single adsorbed aluminum atom on (0001)-oriented cobalt strained 3% in biaxial tension by transition-state theory on RPBE (remark: not checked against measurements; only a scale, as the barrier is under 3 kT) → hop frequency per pathway in the easiest direction at 25 °C 5.6e+11 s⁻¹, hop frequency per pathway in the easiest direction at 100 °C 7.4e+11 s⁻¹, hop frequency per pathway in the easiest direction at 250 °C 1e+12 s⁻¹, hop frequency per pathway in the easiest direction at 400 °C 1.2e+12 s⁻¹
MoO2F2 adsorbed on C2H5-precovered Mo(110) with 3.6 C2H5 per nm², surface cell area 1.12 nm² by r2SCAN+rVV10//rev-vdW-DF2 (remark: the same calculation in rev-vdW-DF2 missed its lab check on clean surfaces; it may split as it lands) → change in E_ads with respect to the pristine surface (positive = less strongly bound) 0.09 eV
zinc-blende GaAs, Cr(Ga), lowest-energy structure taken separately for each charge by HSE06 → ΔE_form at ε_vol = -1.5% (hydrostatic), q = +1, E_F at VBM 9 meV, ΔE_form at ε_vol = +1.5% (hydrostatic), q = +1, E_F at VBM -10 meV, E_form(ε = -1%) − E_form(ε = 0), uniaxial σ ∥ [110], q = +1, E_F = E_V, lowest-energy orientation 61 meV, E_form(ε = +1%) − E_form(ε = 0), uniaxial σ ∥ [110], q = +1, E_F = E_V, lowest-energy orientation 28 meV
hexagonal La2O3, Y(La)–V(O) center, charge +1, spin 1/2, on the O site with 6 La at a mean 2.73 Å, about Cs symmetry, nucleus: La with 6 O at 2.30 to 2.70 Å, 4.11 Å from the atom with the most spin by r2SCAN on HSE06 geometries → local spin population from Voronoi analysis 0.117 electrons
gas-phase dissociation Zr(NMe2)3(SMe) → Zr(NMe2)3 + SMe by B2GP-PLYP-D3(BJ)//ωB97X-D3(BJ) (remark: not checked against measurements) → ΔE_diss(0 K) 3.95 eV
isolated Au atom adsorbed on 1L-WSe2 at +1.5% biaxial strain by r2SCAN+rVV10 (remark: this method missed its lab check on barriers) → E_d (hopping, easiest direction) 0.016 eV
Si nitride Si-N bond cleavage by HF2⁻ (Si(OH)3-NHSiH3 cluster, aqueous phase), no explicit water beyond the model, etchant concentration 1 mol·L⁻¹, associative mechanism by PBE0-D3(BJ)/SMD//B3LYP-D4 (remark: this method missed its lab check; with so few waters the separated reactants lie too high, so the etchant seems too reactive) → relative Gibbs energy of the post-reaction complex (25 °C, separated reactants as zero) -35.7 kJ/mol
initially bare rutile SnO2(110), after adsorbing 7.0 HBr per nm², 1.29 nm² cell by r2SCAN+rVV10 (remark: a rebuilt layer, which a real surface needn't reach; from a provisional projection; sensitive to the slab's thickness) → initial mean ICOHP of intact O–Sn backbonds, surface O later bonded to 1 added H -6.07 eV, post-modification mean ICOHP of surviving back bonds to Sn at surface O bonded to 1 added H -4.91 eV
amorphous InZnO_x (In/Zn = 1/3), O atom (neighbours Zn at 2.02 Å (which has 4 O), Zn at 2.03 Å (4 O), In at 2.20 Å (5 O), In at 2.24 Å (6 O)), no defects, quench #6 by HSE06 ΔSCF on r2SCAN geometries (remark: not checked against measurements; a learned potential made the glass) → O 1s binding energy relative to the average for oxygen in the defect-free film -0.15 eV
H-terminated 4H-SiC(000-1) (one H per surface C atom), etch step (*Si)3CH + NF2(g) → (*Si)3C• + NHF2(g) (NF2• taking H), 0.98 nm² surface cell by r2SCAN+rVV10 (remark: on the hexagonally stacked one of this polytype's two terraces) → zero-point contribution to the activation barrier measured from the adsorbed reactant -0.07 eV, ZPE correction to the transition-state energy relative to the separated reactants -0.07 eV, ZPE correction to E_ads (before reaction) 0 eV, vibrational zero-point energy of the separated products relative to that of the separated reactants 0.06 eV
amorphous phase of InGaZnO4 (3 K/ps quench), Ga atom (bonded to 4 O; 3.92 Å from the defect) at an O vacancy holding two H (charge +2; as one H on metal and a hydroxyl; the missing O was bonded to 2 In and 2 Zn; nearest metals In at 2.1 Å, In at 2.1 Å, Zn at 2.2 Å, Zn at 2.5 Å and Ga at 3.4 Å) by r²SCAN (remark: such values missed their lab check; a learned potential made the glass) → nuclear quadrupole coupling constant C_Q of ⁷¹Ga -14.5 MHz, quadrupolar asymmetry parameter η_Q 0.36
amorphous In-Ga oxide (In:Ga = 2:1), O atom (bonded to 3 In and 1 Ga; 3.71 Å from the defect) at an O vacancy holding one H (charge -1; as H on metal; the missing O was bonded to 1 In and 2 Ga; nearest metals Ga at 1.7 Å, Ga at 1.9 Å, In at 1.9 Å, In at 3.2 Å and In at 3.3 Å) by LAK on r2SCAN geometries (remark: such values missed their lab check; a learned potential made the glass; it may ionize in a larger cell; metals trap two of the electrons, and in HSE06 such forms are almost never as stable as charge +1; the sign means little, as η is near 1) → ¹⁷O C_Q -2.18 MHz
Hf0.5Zr0.5O2 in the polar orthorhombic Pca2_1 phase, (101) film, +2% biaxial strain, Hf16Zr16O64 SQS cell, homogeneous polarization switching via Pbcm with O crossing the cation planes by r2SCAN+rVV10 (remark: not checked against measurements) → ferroelectric switching barrier 180.9 meV per formula unit, ½ΔP on switching, c-axis component 70.5 μC/cm², spontaneous polarization P_s perpendicular to the film plane 49.8 μC/cm²
P21/c monoclinic phase of Hf0.5Zr0.5O2 with Y dopants on 3.12% of cation sites and P co-dopants on 3.12%, zero stress, one Hf15Zr15YPO64 special quasirandom structure (SQS) by r2SCAN+rVV10 → mean Z* of Y 3.94 e, mean Z* of Hf 5.21 e, mean Z* of Zr 5.22 e, mean Z* of P 4.14 e, mean Z* of O -2.57 e
the aqueous cleavage of the Zn-Te bond of Zn(OH)(H2O)2-TeH (a cluster model of ZnTe) by water, 3 further explicit waters, in pure water, hydrolysis by ωB97M-V/SMD//B3LYP-D4 (remark: this method missed its lab check; the vibrations don't confirm a saddle; includes the metal's uptake of water; the metal may hold too few waters) → ΔG_TS relative to the free reactants for Zn–Te bond scission at 25 °C 43.1 kJ/mol
amorphous Ga-Zn oxide (Ga:Zn = 1:5), Zn atom (bonded to 4 O; to 5 O without the defect; 2.29 Å from the defect) at an O vacancy holding one H (charge +1; as H on metal; the missing O was bonded to 5 Zn; nearest metals Zn at 1.9 Å, Zn at 2.3 Å, Zn at 2.3 Å, Zn at 2.4 Å and Zn at 2.7 Å) by LAK on r2SCAN geometries (remark: such values missed their lab check; a learned potential made the glass) → electric quadrupole interaction constant C_Q(⁶⁷Zn) -21.7 MHz
clean (100) facet of TiC, ordered monolayer of the thiol C18H38S (R-SH → RS* + ½ H2, R = octadecyl), molecular coverage 3.57 nm⁻², 1 per periodic cell by optB88-vdW on rev-vdW-DF2 geometries (remark: this kind of calculation missed its lab check; such changes were mostly too negative; noisy by about 0.05 eV) → Φ_coated − Φ_uncoated -1.78 eV
the reaction AlCpCl2* → AlCpCl* + Cl* on Al/Ru-terminated RuAl(110) by harmonic transition-state theory on r2SCAN+rVV10//rev-vdW-DF2 (remark: the same calculation in rev-vdW-DF2 missed its lab check on barriers; an adsorbate's ring lies on the surface, and has nearly left its metal; the slab's lower magnetic state isn't used) → log10 of the forward rate constant in s⁻¹ at 200 °C 9.5, log10 of the forward rate constant in s⁻¹ at 300 °C 10.1, log10 of the forward rate constant in s⁻¹ at 400 °C 10.5, 300 °C reverse rate constant per site at unit coverages, log10(k/s⁻¹) 12.8
a shorted capacitor of tetragonal (P4mm) PbZr0.5Ti0.5O3 (001) between TiC(001) electrodes, 16 cation planes thick, ending in (Zr,Ti)O2 below and PbO above, ordered alloy, rock-salt TiC strained to fit the film, abrupt single-domain model, polarized away from the top interface, planes counted from the interface that the polarization points away from by r2SCAN+rVV10 (remark: not checked against measurements; the electrode is strained by up to 7.7%) → polar cation–anion offset (out of plane, cation plane no. 7) 0.40 Å, polar cation–anion offset (out of plane, cation plane no. 8) 0.30 Å, polar cation–anion offset (out of plane, cation plane no. 9) 0.40 Å, polar cation–anion offset (out of plane, cation plane no. 10) 0.30 Å, polar cation–anion offset (out of plane, cation plane no. 11) 0.40 Å, polar cation–anion offset (out of plane, cation plane no. 12) 0.30 Å
P-4m2 InAlP2 doped with 1.4×10^21 cm^-3 Si on P sites (6.25% substitution), ordered alloy, periodic dopants in charge state q = 0, undoped lattice parameters from r2SCAN, w/o SOC by r²SCAN (remark: not checked against measurements) → separation above the conduction band edge of the valley at 0.21 of the way from Γ to Z, undoped host 0.133 eV, change on doping in the energy of the conduction valley at 0.21 of the way from Γ to Z relative to the band edge 0.009 eV, height of the R conduction valley above the conduction band minimum, undoped host 0.264 eV, change on doping in the energy of the conduction valley at R relative to the band edge 0.015 eV
amorphous GaZnO_x (Ga/Zn = 1/2), O atom (bonded to 1 Ga and 3 Zn; to 1 Ga and 2 Zn without the defect; 3.74 Å from the defect) at an O vacancy holding two H (charge +2; as one H on metal and a hydroxyl; the missing O was bonded to 4 Zn; nearest metals Zn at 1.8 Å, Zn at 1.9 Å, Zn at 2.1 Å, Zn at 2.4 Å and Zn at 3.4 Å) by LAK on r2SCAN geometries (remark: such values missed their lab check; a learned potential made the glass) → ¹⁷O C_Q 3.46 MHz
bare (100) face of TiN, Cl atom (bonded to Ti of the surface) of the adsorbed product of the step SiCl3* → SiCl2* + Cl* (earlier: Si2Cl6 dissociates at its bond to SiCl3; SiCl3 = trichlorosilyl), adsorption density 0.86 nm⁻² by r2SCAN ΔSCF on r2SCAN+rVV10 geometries (remark: its lab check passed, but had no case like this; the program warned about the relaxation's electronic state; the product may have lower forms) → E_B(Cl 2p3/2) (E_F = 0, calibrated to one experimental line) 197.89 eV
hydroxylated monoclinic HfO2(-111), with 2.3 terminal OH and 2.3 bridging OH per nm², band of the Hf-O stretch of O bonded to Hf and Mo (mixed with the antisymmetric Hf-O stretch of O bonded to three Hf and Mo; Mo-O stretch of O bonded to three Hf and Mo; one mode per cell) at the reacting site after the step O-H* + MoO2Cl2 → O-MoO2Cl* + HCl, 1.3 nm² cell by r2SCAN+rVV10 (remark: not checked against measurements; the product may have lower forms) → integrated IR absorption intensity per cell, polarised along the surface normal 15 km/mol
orthorhombic Hf0.5Zr0.5O2(100) on amorphous SiO2, O atom (bonded to 1 Si at 1.59 Å and 1 Hf at 2.03 Å with an angle of 119°; 2.6 Å from the defect's centre; 1.1 Å into the amorphous SiO2 from the interface) at an O vacancy with added N (charge +1; 0.6 Å into the orthorhombic Hf0.5Zr0.5O2 from the interface) in a stack by HSE06 ΔSCF (remark: atoms' shifts narrowly missed their lab check; one small model of the interface; the alloy is an ordered stand-in; includes a wider rearrangement of the stack; includes this model's interface dipole) → O 1s core-level binding-energy shift relative to the mean line inside the defect-free orthorhombic Hf0.5Zr0.5O2 0.30 eV
aqueous cleavage of the Ge-H bond of Ge(GeH3)3-H (a cluster model of germanium) by F⁻ with NH4⁺, with 3 extra waters treated explicitly, 1 mol L⁻¹ preassembled etchant, direct pathway involving no adduct by ωB97M-V/C-PCM//B3LYP-D4 (remark: this method missed its lab check) → complexation free energy at 25 °C (reactant complex minus separated reactants) 50.3 kJ/mol, relative Gibbs free energy of the TS for Ge–F formation, Ge–H cleavage and H transfer at 25 °C (separated reactants = 0) 158.8 kJ/mol, relative Gibbs energy of the post-reaction complex (25 °C, separated reactants as zero) 65.6 kJ/mol
wurtzite AlN, Zn(Al), charge 0, spin 1/2, about C3v symmetry, nucleus: Zn with 4 N at 1.97 to 2.23 Å, part of the defect, 2.23 Å from the atom with the most spin by PBEsol on HSE06 geometries → ⁶⁷Zn quadrupolar coupling constant C_Q 48.8 MHz, local spin population from Voronoi analysis 0.059 electrons
(111) facet of CdF2, ligand transfer F* + BCl3 → Cl* + BFCl2, which hands Cl to a top Cd atom (originally bonded to 7 F), 1.50 nm² surface cell by rev-vdW-DF2//r2SCAN+rVV10 (remark: not checked against measurements) → adsorption energy before reaction (negative if bound) -1.23 eV, reaction energy from the separated reactants to the separated products -1.29 eV, energy of reaction from the isolated reactants to the adsorbed products, without desorption -1.49 eV, desorption energy (E_des) of the gas-phase product 0.20 eV
Mo(NH3)Br_ads → MoBr_ads + NH3_ads on Mo2N(001) (β phase, Mo/N surface termination) by harmonic transition-state theory on r2SCAN+rVV10//rev-vdW-DF2 (remark: the same calculation in rev-vdW-DF2 missed its lab check on barriers) → log10 of the forward rate constant in s⁻¹ at 200 °C 5.8, log10 of the forward rate constant in s⁻¹ at 300 °C 6.9, log10 of the forward rate constant in s⁻¹ at 400 °C 7.7
gas-phase addition Nb((CH3)3CN)(N(CH3)2)3 + HI → Nb((CH3)3CNH)(N(CH3)2)3I by collision theory for hard spheres 5 Å across (remark: not checked against measurements; no saddle was found, and the real rate may be far lower; may be far slower at low pressure) → log10 of an upper limit on the rate constant (cm³ molecule⁻¹ s⁻¹) at 100 °C in the high-pressure limit -9.6, log10 of an upper limit on the rate constant (cm³ molecule⁻¹ s⁻¹) at 200 °C in the high-pressure limit -9.6, log10 of an upper limit on the rate constant (cm³ molecule⁻¹ s⁻¹) at 300 °C in the high-pressure limit -9.5, log10 of an upper limit on the rate constant (cm³ molecule⁻¹ s⁻¹) at 400 °C in the high-pressure limit -9.5
a-Al2O3 with 7.2 OH/nm², reaction O-H* + SiH3(NiPr2) → O-SiH3* + HNiPr2 (first ligand exchange), 1.11 nm² surface cell by r2SCAN+rVV10 (remark: one patch of a glass that a learned potential made) → ZPE contribution to the surface reaction barrier E_a, referenced to the adsorbed reactant 0.04 eV, zero-point energy correction to the transition-state energy relative to the separated reactants 0.05 eV, ΔZPE_ads before reaction 0.01 eV, zero-point vibrational contribution to the energy of reaction, from isolated reactants to isolated products 0.03 eV
gas-phase dissociative ionization e⁻ + Co(MeCp)(chd) → Co(MeCp) + chd⁺ + 2 e⁻, chd: 1,3-cyclohexadiene by ωB97M-V//ωB97X-D3(BJ) (remark: not checked against measurements; the double hybrid and the other functionals disagree) → reaction threshold energy from thermochemistry at 0 K 10.27 eV
SiH2(NEt2)2 adsorbed on hydroxylated wurtzite ZnO(0001), with 5.6 bridging OH per nm², undissociated, 0.69 molecules/nm² by RPBE-D3//r2SCAN+rVV10 (remark: not checked against measurements; the slab has an unscreened polarization field; a bond of the surface opens) → binding energy to the surface (negative if bound) -2.26 eV